Calculations on M'-TmTaO4(11-1) (top layer O, then 2 O) with DFT-r2SCAN (remark: 4f levels left out) yield an occupied surface-state energy relative to the VBM of 0.29 eV and a direction-averaged surface stress (tensile positive) of 2.8 N/m.